Computed values

Formula	Symmetry	Case	Functional	Calculated minimum direct band gap [eV]
ZrSnSSe3	P3m1	-1% biaxial strain in the (0001) plane	HSE06@PBE	1.685